DFT results

Task: estimate the r²SCAN result for neutral Ni on the Zr site (NiZr) (6-fold site) in Zr$_{10}$NiSnSb$_4$ in #5 (32 atoms per supercell).
Answer: mean outward shift of the defect site's first shell of neighbours -0.061 Å and largest shift of a host atom 0.139 Å

Task: estimate the HSE result for chalcopyrite zinc tin nitride(110) surface (film thickness 10.0 Å).
Answer: electron affinity 4.62 eV

Task: estimate the r2SCAN+rVV10 result for half-Heusler ZrNiBi(110) surface (film thickness 8.8 Å).
Answer: density of states within about 0.2 eV of the Fermi level 0.474 states/eV per atom

Task: estimate the GGA-PBEsol result for RbTlO(110) surface in #12 (film thickness 10.6 Å).
Answer: surface energy 0.28 J/m2

Task: estimate the PET-OMat-S (machine-learned potential) result for Pt4Al3In3 in Cm.
Answer: bulk modulus 126 GPa

Task: estimate the PET-MAD-S 1.6 (machine-learned potential) result for Y$_8$IrZn$_2$ in #12.
Answer: volume 26.4 Å³/atom

Task: estimate the HSE result for BeLa3CrS7 in P63 (remark: not the ground state).
Answer: computed widest gap near the Fermi level 2.033 eV, computed gap between filled and empty levels 2.033 eV and largest spin moment on one atom 2.955 μB

Q: What does GGA-PBEsol give for alumina(10-10) surface in #194 (film thickness 7.8 Å)?
A: The ionization energy is 6.30 eV.